Computed values

compound & case & method & remark & Hf 4f7/2 chemical shift referenced to the substrate's own Hf 4f7/2 line [eV] \\
\hline
HfO$_{2}$ (amorphous, 6.7 surface OH per nm²) & surface Hf atom (bonded to 6 O, and to O of the adsorbate; 3.3 Å below the adsorbate-free surface's top heavy atom) beside intact adsorbed tBuOH, surface coverage 0.84 nm⁻² & HSE06 ΔSCF on r2SCAN+rVV10 geometries & its lab check passed, but had no case like this; one small patch, and a learned potential made the glass; less sure for a transition metal in a compound & 0.31 \\